Relaxed structures from a DFT study of Be on Ga's site at the Ga core of the Frank partial of vacancy type in GaAs (F-43m)

They can include metastable forms and reference structures, such as a clean host or a free molecule. Learned potentials proposed many of the starting structures, and made any amorphous part.

The defect in the dipole's cell (As308BeGa307, charge -1), relaxed in r2SCAN:
616
Lattice="21.3215 -21.2769 -1.8854 20.0624 21.2769 1.9412 0 0 16.0337" pbc="T T T"
Ga 26.289 -11.034 0.03
As 26.296 -8.578 0.034
Ga 28.544 -7.602 0.012
As 33.056 -7.438 0.048
Ga 7.865 -6.64 0.043
As 28.519 -5.196 0.028
Ga 24.021 -4.54 0.046
As 7.915 -4.169 0.032
Ga 30.577 -3.882 0.048
Ga 10.279 -3.615 -0.031
Ga 3.35 -2.956 0.03
As 24.126 -2.107 0.045
As 3.494 -0.471 0.042
As 19.1 -18.346 0.091
Ga 21.485 -17.581 0.094
As 21.579 -15.117 0.073
Ga 23.936 -14.335 0.06
Ga 16.938 -14.106 0.077
As 23.969 -11.872 0.051
As 16.999 -11.639 0.071
Ga 19.345 -10.949 0.065
Ga 12.429 -10.404 0.077
As 19.381 -8.498 0.063
As 12.446 -7.948 0.09
Ga 21.705 -7.752 0.054
Ga 14.815 -7.389 0.06
Ga 35.266 -6.26 0.052
As 21.717 -5.307 0.055
As 14.85 -4.957 0.062
Ga 17.197 -4.327 0.068
As 35.274 -3.737 0.056
Ga 37.629 -2.855 0.057
As 17.253 -1.908 0.091
Ga 29.561 -1.702 0.053
Ga 19.57 -1.174 0.072
Ga 26.406 -1.24 0.077
Ga 12.706 -0.593 0.096
As 37.7 -0.358 0.051
Ga 14.958 2.118 0.217
As 12.602 1.738 0.871
Ga 9.472 7.576 1.788
As 7.358 6.187 1.939
As 14.092 7.657 1.925
As 9.532 10.033 1.878
As 16.306 11.025 1.95
Ga 11.68 11.351 1.917
Ga 27.458 -14.283 2.035
As 27.475 -11.782 2.041
Ga 29.687 -10.606 2.016
As 29.764 -8.147 2.036
Ga 25.157 -7.759 2.043
As 25.167 -5.311 2.043
As 4.504 -3.834 2.032
Ga 6.893 -3.165 2.034
Ga 34.017 -2.952 2.046
As 7.172 -0.651 2.023
As 34.041 -0.316 2.044
Ga 4.81 0.319 2.021
As 22.998 1.175 2.046
Ga 25.308 1.949 2.037
As 4.966 2.82 2.01
As 32.144 3.454 2.029
Ga 7.374 3.611 2.018
Ga 34.526 4.017 2.026
As 25.304 4.358 2.023
As 18.54 4.523 2.044
Ga 27.651 4.921 2.021
Ga 20.829 5.301 2.026
As 34.645 6.509 2.013
As 27.725 7.357 2.004
As 20.846 7.741 1.992
Ga 30.103 7.862 2.007
Ga 23.161 8.478 1.996
Ga 16.338 8.584 1.963
As 30.123 10.321 1.998
As 23.187 10.923 1.981
Ga 25.527 11.603 1.988
Ga 18.611 11.865 1.964
As 25.562 14.052 1.977
As 18.635 14.321 1.955
Ga 20.974 15.103 1.966
As 21.042 17.564 1.959
As 22.675 -18.407 2.102
Ga 17.926 -17.497 2.093
As 25.116 -15.145 2.067
As 18.057 -15.016 2.08
Ga 20.418 -14.278 2.078
As 20.478 -11.814 2.068
As 13.546 -11.337 2.071
Ga 22.815 -11.042 2.057
Ga 15.898 -10.717 2.074
As 22.845 -8.584 2.054
As 15.924 -8.266 2.075
As 8.959 -7.566 2.055
Ga 18.272 -7.621 2.068
Ga 11.309 -6.963 2.064
Ga 31.881 -6.727 2.056
As 18.3 -5.184 2.073
As 11.325 -4.478 2.07
Ga 20.617 -4.453 2.062
Ga 27.437 -4.39 2.056
As 31.837 -4.229 2.099
Ga 13.735 -4.113 2.068
As 20.703 -2.017 2.065
As 27.797 -1.962 2.058
As 13.71 -1.718 2.076
Ga 23.017 -1.255 2.055
Ga 16.089 -1.075 2.082
Ga 38.942 0.449 2.052
Ga 31.821 0.965 2.084
As 16.259 1.317 2.093
Ga 18.528 2.092 2.063
Ga 13.995 5.264 2.127
As 11.571 4.748 2.536
As 12.747 1.5 3.387
As 10.848 6.886 3.663
Ga 12.895 8.285 3.906
As 12.888 10.717 3.925
As 15.144 14.25 3.944
As 17.498 17.596 3.949
As 19.964 20.875 3.949
Ga 26.275 -11.031 4.045
As 26.288 -8.574 4.048
As 12.449 -7.937 4.045
Ga 28.513 -7.549 4.028
As 33.067 -7.455 4.042
As 28.567 -5.16 4.041
As 35.268 -3.736 4.048
Ga 30.438 -3.516 4.042
Ga 3.351 -2.959 4.028
Be 29.372 -1.573 3.974
Ga 26.422 -1.226 4.048
As 3.499 -0.475 4
As 30.475 0.337 4.035
Ga 1.157 0.396 3.996
Ga 35.341 0.497 4.034
As 26.412 1.156 4.049
Ga 21.869 2.014 4.05
Ga 15.044 2.112 4.029
As 8.553 2.616 4.046
As 35.61 3.035 4.031
Ga 3.745 3.654 3.996
As 28.739 4.103 4.039
As 21.918 4.45 4.037
Ga 31.123 4.476 4.036
Ga 24.225 5.189 4.042
Ga 17.434 5.346 4.046
As 31.208 6.936 4.016
Ga 33.571 7.478 4.019
As 24.273 7.621 4.001
As 17.439 7.779 3.987
Ga 26.613 8.273 3.987
Ga 19.736 8.585 3.998
As 26.642 10.708 3.986
As 19.748 11.033 3.975
Ga 29.016 11.249 4
Ga 15.128 11.774 3.952
Ga 22.075 11.796 3.983
As 22.119 14.253 3.972
Ga 24.472 14.969 3.983
Ga 17.461 15.127 3.956
Ga 19.865 18.397 3.958
As 19.101 -18.348 4.101
Ga 21.486 -17.585 4.106
As 21.577 -15.121 4.085
Ga 23.933 -14.339 4.075
Ga 16.936 -14.112 4.082
As 23.961 -11.875 4.064
As 16.999 -11.644 4.075
Ga 19.345 -10.95 4.073
Ga 12.435 -10.393 4.059
As 19.383 -8.499 4.07
Ga 21.708 -7.752 4.061
Ga 14.814 -7.37 4.085
Ga 7.858 -6.636 4.059
Ga 35.267 -6.257 4.056
As 21.723 -5.307 4.062
As 14.841 -4.933 4.095
Ga 24.029 -4.542 4.051
Ga 17.193 -4.324 4.077
As 7.9 -4.162 4.063
Ga 37.623 -2.857 4.062
As 24.142 -2.108 4.056
As 17.252 -1.905 4.067
Ga 19.569 -1.168 4.057
Ga 12.71 -0.786 4.136
As 37.7 -0.359 4.052
Ga 8.247 0.114 4.148
As 19.567 1.263 4.092
As 15.171 4.505 4.088
Ga 10.269 -3.64 4.177
Ga 11.029 3.095 4.251
As 10.353 -1.221 4.816
Ga 28.656 1.797 4.773
Ga 9.556 7.338 5.787
As 9.597 9.885 5.832
As 7.346 6.151 5.901
As 13.992 7.527 5.939
Ga 11.682 11.328 5.925
Ga 27.492 -14.304 6.048
As 27.49 -11.798 6.036
Ga 29.716 -10.65 5.957
As 29.776 -8.175 5.999
Ga 31.877 -6.721 6.019
Ga 27.431 -4.381 6.021
As 31.838 -4.219 5.987
As 4.468 -3.849 6.042
As 27.806 -1.958 6.025
As 34.11 -0.35 6.044
Ga 4.663 0.34 6.03
Ga 31.891 0.827 5.991
Ga 25.232 1.907 6.04
As 4.949 2.823 5.999
As 32.139 3.384 6.016
Ga 7.373 3.604 6.018
Ga 34.509 4.006 6.029
As 25.343 4.338 6.028
Ga 27.675 5.049 6.019
Ga 20.813 5.29 6.042
As 34.642 6.5 6.025
As 27.711 7.45 6.009
As 20.859 7.733 5.998
Ga 30.106 7.88 6.014
Ga 16.25 8.516 5.98
Ga 23.171 8.479 6.003
As 30.131 10.335 6.007
As 23.189 10.922 5.989
As 16.281 10.979 5.962
Ga 25.533 11.584 5.996
Ga 18.59 11.843 5.975
As 25.562 14.038 5.99
As 18.625 14.305 5.963
Ga 20.966 15.095 5.972
As 21.04 17.558 5.962
As 22.687 -18.406 6.114
Ga 17.925 -17.495 6.1
As 25.134 -15.146 6.075
As 18.054 -15.013 6.089
Ga 20.414 -14.277 6.086
As 20.475 -11.814 6.078
As 13.535 -11.319 6.077
Ga 22.81 -11.04 6.067
Ga 15.895 -10.731 6.079
As 22.842 -8.583 6.066
As 15.925 -8.285 6.077
Ga 25.152 -7.755 6.051
As 8.973 -7.573 6.061
Ga 18.27 -7.627 6.075
Ga 11.358 -7.091 6.077
As 25.164 -5.308 6.056
As 18.296 -5.192 6.078
As 11.411 -4.663 6.084
Ga 20.611 -4.46 6.066
Ga 13.748 -4.01 6.101
Ga 6.835 -3.166 6.064
Ga 34.035 -2.969 6.054
As 20.673 -2.025 6.066
As 13.859 -1.566 6.143
Ga 22.991 -1.266 6.053
Ga 16.209 -1.033 6.088
As 6.923 -0.635 6.084
Ga 38.95 0.447 6.057
As 22.951 1.164 6.051
As 16.06 1.37 6.135
Ga 18.394 2.107 6.08
As 18.511 4.534 6.07
Ga 13.898 5.078 6.074
As 12.108 3.434 6.386
As 10.384 -1.185 7.343
Ga 28.614 1.821 7.251
As 10.703 6.868 7.843
Ga 12.829 8.209 7.935
As 12.871 10.669 7.933
As 15.138 14.244 7.95
Ga 26.289 -11.033 8.045
As 26.296 -8.577 8.049
Ga 28.545 -7.601 8.021
As 33.054 -7.434 8.031
As 28.52 -5.195 8.034
As 7.915 -4.17 8.049
Ga 30.577 -3.877 8.04
Ga 10.279 -3.615 7.985
Ga 3.35 -2.956 8.047
Ga 29.557 -1.7 8.023
Ga 26.393 -1.246 7.979
Ga 8.333 0.211 7.963
Ga 1.155 0.397 8.034
As 30.536 0.499 8.03
As 26.405 1.14 8.029
As 8.584 2.825 8.045
As 35.608 3.038 8.035
Ga 3.765 3.654 8.005
As 28.733 4.113 8.008
As 21.926 4.447 8.04
Ga 31.122 4.464 8.006
Ga 24.231 5.187 8.015
As 31.208 6.928 8.014
Ga 33.566 7.49 8.021
As 24.271 7.619 8.013
As 17.448 7.779 7.982
Ga 26.612 8.268 8.03
Ga 19.742 8.582 7.992
As 26.639 10.703 8.011
As 19.749 11.03 7.98
Ga 29.01 11.246 8.009
Ga 15.108 11.76 7.956
Ga 22.073 11.791 7.99
As 22.11 14.246 7.98
Ga 24.459 14.958 7.987
Ga 17.457 15.126 7.963
As 17.5 17.597 7.954
Ga 19.871 18.4 7.964
As 19.989 20.879 7.956
As 19.099 -18.345 8.106
Ga 21.485 -17.58 8.11
As 21.579 -15.117 8.089
Ga 23.936 -14.335 8.076
Ga 16.941 -14.104 8.093
As 23.969 -11.872 8.067
As 16.999 -11.638 8.087
Ga 19.345 -10.949 8.082
Ga 12.429 -10.405 8.094
As 19.38 -8.499 8.08
As 12.446 -7.949 8.106
Ga 21.704 -7.752 8.07
Ga 14.815 -7.39 8.076
Ga 7.865 -6.64 8.06
Ga 35.266 -6.26 8.066
As 21.715 -5.308 8.071
As 14.85 -4.958 8.079
Ga 24.017 -4.54 8.056
Ga 17.197 -4.328 8.084
As 35.275 -3.737 8.06
Ga 37.63 -2.856 8.07
As 24.115 -2.107 8.058
As 17.252 -1.909 8.106
Ga 19.569 -1.175 8.084
Ga 12.707 -0.593 8.113
As 3.494 -0.471 8.059
As 37.701 -0.358 8.064
Ga 35.343 0.503 8.052
As 19.573 1.257 8.054
Ga 21.872 2.011 8.055
As 15.113 4.522 8.118
Ga 17.39 5.348 8.08
Ga 14.959 2.118 8.234
Ga 10.73 4.363 8.159
As 12.603 1.739 8.888
Ga 9.471 7.577 9.803
As 14.092 7.658 9.94
As 9.532 10.034 9.89
Ga 11.68 11.354 9.922
Ga 29.688 -10.616 10.031
As 29.762 -8.156 10.047
Ga 27.422 -4.379 10.04
As 4.504 -3.834 10.049
As 27.726 -1.949 10.041
As 7.172 -0.651 10.04
Ga 4.81 0.319 10.038
Ga 31.869 0.985 10.039
Ga 25.307 1.943 10.042
As 4.966 2.821 10.027
As 32.152 3.47 10.034
Ga 7.374 3.612 10.034
Ga 34.535 4.025 10.038
As 25.304 4.353 10.038
Ga 27.649 4.92 10.032
Ga 20.829 5.3 10.042
As 7.358 6.188 9.955
As 34.648 6.514 10.028
As 27.724 7.356 10.02
As 20.847 7.74 10.009
Ga 30.103 7.858 10.021
Ga 23.162 8.477 10.013
Ga 16.338 8.584 9.979
As 30.124 10.318 10.014
As 23.188 10.922 9.999
As 16.306 11.026 9.966
Ga 25.528 11.603 10.004
Ga 18.611 11.865 9.981
As 25.562 14.052 9.994
As 18.635 14.321 9.971
Ga 20.974 15.103 9.982
As 21.042 17.564 9.975
As 22.675 -18.407 10.119
Ga 17.93 -17.494 10.11
As 25.116 -15.146 10.084
As 18.059 -15.014 10.097
Ga 20.419 -14.278 10.094
Ga 27.458 -14.285 10.052
As 20.478 -11.814 10.085
As 27.474 -11.785 10.057
As 13.545 -11.338 10.087
Ga 22.815 -11.042 10.073
Ga 15.898 -10.717 10.091
As 22.844 -8.585 10.071
As 15.923 -8.266 10.092
Ga 25.156 -7.761 10.055
As 8.959 -7.568 10.071
Ga 18.271 -7.622 10.085
Ga 11.309 -6.963 10.081
Ga 31.897 -6.779 10.054
As 25.159 -5.312 10.058
As 18.298 -5.185 10.089
As 11.326 -4.479 10.087
Ga 20.614 -4.454 10.077
As 31.89 -4.274 10.058
Ga 13.736 -4.113 10.085
Ga 6.893 -3.165 10.051
Ga 34.054 -2.944 10.062
As 20.694 -2.017 10.08
As 13.711 -1.718 10.093
Ga 23.004 -1.252 10.062
Ga 16.091 -1.076 10.099
As 34.063 -0.313 10.057
Ga 38.942 0.451 10.066
As 22.995 1.176 10.061
As 16.26 1.316 10.11
Ga 18.529 2.092 10.08
As 18.54 4.522 10.061
Ga 13.995 5.264 10.144
As 11.57 4.749 10.552
As 12.747 1.5 11.404
As 10.848 6.887 11.678
Ga 12.895 8.287 11.92
As 12.886 10.72 11.935
Ga 28.518 -7.577 12.045
Ga 3.351 -2.959 12.045
Ga 29.531 -1.701 12.027
As 3.498 -0.475 12.017
Ga 1.156 0.396 12.013
Ga 15.045 2.113 12.046
As 35.612 3.043 12.048
Ga 3.744 3.653 12.012
As 31.209 6.934 12.033
Ga 33.572 7.477 12.036
As 24.273 7.618 12.018
As 17.439 7.779 12.003
Ga 26.613 8.272 12.003
Ga 19.736 8.584 12.015
As 26.642 10.708 12.002
As 19.748 11.033 11.992
Ga 29.016 11.247 12.016
Ga 15.128 11.773 11.968
Ga 22.075 11.796 12
As 15.145 14.249 11.957
As 22.119 14.253 11.989
Ga 24.472 14.968 12
Ga 17.462 15.128 11.972
As 17.5 17.597 11.963
Ga 19.867 18.398 11.974
As 19.964 20.876 11.965
As 19.101 -18.346 12.119
Ga 21.487 -17.584 12.124
As 21.577 -15.12 12.102
Ga 23.934 -14.34 12.092
Ga 16.94 -14.109 12.099
As 23.961 -11.875 12.08
As 17 -11.642 12.092
Ga 26.276 -11.035 12.062
Ga 19.346 -10.95 12.09
Ga 12.436 -10.393 12.077
As 26.285 -8.577 12.064
As 19.382 -8.5 12.087
As 12.448 -7.937 12.062
Ga 21.706 -7.754 12.077
As 33.074 -7.467 12.059
Ga 14.814 -7.37 12.102
Ga 7.858 -6.636 12.075
Ga 35.274 -6.265 12.074
As 21.717 -5.31 12.079
As 28.502 -5.181 12.055
As 14.841 -4.933 12.112
Ga 24.021 -4.545 12.066
Ga 17.193 -4.324 12.095
As 7.901 -4.162 12.08
Ga 30.558 -3.872 12.057
As 35.281 -3.739 12.066
Ga 37.635 -2.854 12.08
As 24.106 -2.112 12.071
As 17.252 -1.905 12.086
Ga 19.569 -1.169 12.076
Ga 26.374 -1.24 12.06
As 37.705 -0.357 12.07
As 30.534 0.494 12.052
Ga 35.352 0.508 12.053
As 26.398 1.143 12.062
As 19.567 1.263 12.11
Ga 21.869 2.014 12.066
As 8.553 2.616 12.062
As 28.735 4.112 12.058
As 21.918 4.449 12.054
As 15.171 4.506 12.105
Ga 31.123 4.473 12.052
Ga 24.226 5.185 12.059
Ga 17.434 5.346 12.063
Ga 10.269 -3.64 12.193
Ga 12.711 -0.785 12.153
Ga 8.247 0.114 12.165
Ga 11.029 3.095 12.267
As 10.354 -1.221 12.833
Ga 28.613 1.82 12.817
Ga 9.557 7.333 13.804
As 9.597 9.88 13.849
As 7.346 6.149 13.918
Ga 11.686 11.316 13.942
Ga 29.717 -10.66 13.976
As 29.774 -8.185 14.022
Ga 4.663 0.339 14.047
As 4.949 2.822 14.016
As 32.15 3.408 14.046
Ga 7.374 3.603 14.035
As 25.344 4.335 14.046
Ga 27.673 5.056 14.04
As 34.646 6.506 14.043
As 13.991 7.53 13.955
As 27.71 7.455 14.028
As 20.859 7.733 14.015
Ga 30.107 7.878 14.033
Ga 16.249 8.517 13.997
Ga 23.171 8.479 14.019
As 30.132 10.334 14.024
As 23.189 10.921 14.006
As 16.28 10.979 13.978
Ga 25.533 11.584 14.013
Ga 18.59 11.843 13.991
As 25.562 14.038 14.007
As 18.625 14.305 13.98
Ga 20.966 15.095 13.989
As 21.04 17.558 13.979
As 22.687 -18.406 14.132
Ga 17.925 -17.494 14.12
As 25.134 -15.147 14.093
As 18.055 -15.013 14.107
Ga 20.414 -14.277 14.103
Ga 27.492 -14.307 14.065
As 20.476 -11.813 14.095
As 27.489 -11.801 14.054
As 13.535 -11.318 14.095
Ga 22.811 -11.04 14.085
Ga 15.896 -10.731 14.096
As 22.843 -8.582 14.082
As 15.925 -8.285 14.094
Ga 25.154 -7.757 14.071
As 8.973 -7.573 14.077
Ga 18.27 -7.627 14.093
Ga 11.358 -7.091 14.094
Ga 31.895 -6.777 14.057
As 25.159 -5.308 14.073
As 18.295 -5.192 14.095
As 11.411 -4.662 14.101
Ga 20.611 -4.46 14.085
Ga 27.42 -4.372 14.067
As 31.888 -4.268 14.062
Ga 13.748 -4.01 14.119
As 4.468 -3.849 14.058
Ga 6.835 -3.166 14.081
Ga 34.069 -2.96 14.073
As 20.671 -2.026 14.089
As 27.749 -1.945 14.064
Ga 22.988 -1.264 14.08
Ga 16.21 -1.033 14.107
As 6.923 -0.635 14.101
As 34.123 -0.343 14.066
Ga 38.95 0.449 14.079
Ga 31.928 0.864 14.058
As 22.949 1.164 14.07
Ga 25.23 1.902 14.06
Ga 18.395 2.107 14.098
Ga 34.521 4.016 14.052
As 18.511 4.534 14.087
Ga 13.897 5.081 14.09
Ga 20.813 5.289 14.059
As 13.859 -1.566 14.16
As 16.061 1.37 14.152
As 12.108 3.435 14.402
Ga 28.615 1.821 15.291
As 10.383 -1.185 15.359
As 10.703 6.866 15.861
Ga 8.333 0.21 15.98
Ga 3.765 3.654 16.022
As 28.734 4.119 16.027
Ga 31.124 4.467 16.042
Ga 24.231 5.187 16.033
As 31.209 6.931 16.036
Ga 33.567 7.49 16.042
As 24.271 7.619 16.029
As 17.447 7.779 15.998
Ga 12.829 8.208 15.955
Ga 26.611 8.27 16.049
Ga 19.742 8.582 16.008
As 12.87 10.669 15.957
As 26.639 10.705 16.028
As 19.748 11.03 15.997
Ga 29.011 11.247 16.026
Ga 15.108 11.758 15.974
Ga 22.073 11.791 16.006
As 15.139 14.243 15.971
As 22.11 14.246 15.997
Ga 24.459 14.958 16.004
Ga 17.459 15.126 15.981
As 17.501 17.598 15.974
Ga 19.873 18.4 15.982
As 19.989 20.879 15.974
Ga 1.155 0.397 16.052
As 30.536 0.502 16.06
Ga 35.341 0.504 16.089
As 26.403 1.145 16.055
As 19.573 1.257 16.072
Ga 21.873 2.012 16.076
As 8.584 2.824 16.062
As 35.609 3.038 16.058
As 21.926 4.447 16.058
As 15.112 4.523 16.134
Ga 17.389 5.349 16.096
Ga 10.73 4.362 16.177
